When K6HgTeSe3 (P63mc) (element: K) is calculated with r2SCAN+rVV10, harmonic, the single-axis r.m.s. atomic displacement √⟨u²⟩ of K at T = 298 K (r2SCAN meta-GGA) is 0.170 Å.

When KAg₃S₂ (No. 164) (element: K) is calculated with r2SCAN, harmonic, the single-axis r.m.s. atomic displacement √⟨u²⟩ of K at T = 298 K (r2SCAN meta-GGA) is 0.235 Å.